DFT results

Compound & System & Functional & Remark & Electronic free energy relative to AbC AcB stacking with 3×10¹³ electrons per cm² [meV per unit cell] \\
\hline
antiparallel bilayer HfSe2 halfway between the AbC AcB and AbC BaC stackings & notation starts at the bottom, capitals mark anions, charge added by symmetric dual gating, carriers thermalized at 300 K, structure kept fixed & rev-vdW-DF2 with spin-orbit coupling & not checked against measurements & 12.90 \\